First-principles data

[PET-OMAD-S+D3(BJ) (machine-learned potential)] AgHgPS4 in Pc: formation energy from the elements = -0.31 eV per atom
[HSE06 hybrid DFT] Ir4PtNb in F-43m, #216: DOS within ~0.2 eV of E_F = 0.811 states/eV per atom
[vdW-DF] MgZnO2 in R3m: V/N = 12.8 Å³/atom
[r2SCAN meta-GGA] CdZnMg2Te4 in Pm, #6, (001) biaxial strain, ε = +2.4%: ε_s = 9.2